Computed values

| Compound | Symmetry | Case | Theory | Remark | Surface energy [J/m2] |
|---|---|---|---|---|---|
| orthorhombic TiLa$_2$N$_3$ | Immm, no. 71 | (103) surface plane | DFT-r2SCAN | - | 0.8 |
| tetragonal RhSr | I4$_1$/amd, no. 141 | (001) surface plane | DFT-r2SCAN | - | 0.5 |
| Ga2HfS4 | P3m1 | (11-20) surface | r2SCAN+rVV10 | - | 1.0 |
| cubic OsAcGe$_3$ | Pm$\bar{3}$n, no. 223 | (100) surface plane | DFT-r2SCAN | - | 0.9 |
| rhombohedral Mo$_3$Ti$_2$HfC$_6$ | R3m, no. 160 | (01$\bar{1}$2) surface plane | DFT-r2SCAN | - | 2.7 |
| monoclinic BeZnSi$_2$N$_4$ | Pc, no. 7 | (110) surface plane | DFT-r2SCAN | may be polar | 2.2 |
| orthorhombic Ru$_4$Si$_3$ | Pnma, no. 62 | (001) surface plane | DFT-r2SCAN | - | 2.4 |
| monoclinic Ga$_4$Zn$_3$CdSb$_4$Te$_4$ | Cm, no. 8 | (010) surface plane | r2SCAN+rVV10 | - | 0.7 |
| cubic Mg$_2$GeTe$_4$ | Fd$\bar{3}$m, no. 227 | (100) surface plane | r2SCAN+rVV10 | - | 0.3 |
| sinhalite (AlMgBO$_4$) | - | (112) surface plane | r2SCAN+rVV10 | - | 1.9 |
| Co$_3$W$_2$Si Laves phase | - | (11$\bar{2}$1) surface plane, spin polarization neglected | DFT-PBEsol | - | 3.4 |
| hexagonal TaO (tantalum monoxide) | P$\bar{6}$2m, no. 189 | (10$\bar{1}$1) surface plane | DFT-r2SCAN | perhaps lowered by a distortion | 0.1 |
| rhombohedral Ca$_4$Ga$_6$O$_{14}$ | R3m, no. 160 | (01$\bar{1}$2) surface plane | DFT-r2SCAN | - | 1.1 |
| CdInF3 | P4/nmm | (001) surface | r2SCAN+rVV10 | - | 0.3 |
| cubic W$_2$Zn$_3$Ca$_3$O$_{12}$ | Ia$\bar{3}$d, no. 230 | (100) surface plane | DFT-r2SCAN | may be polar | 1.5 |
| orthorhombic Be$_2$CdSe$_3$ | Cmc2$_1$, no. 36 | (310) surface plane | DFT-r2SCAN | - | 0.4 |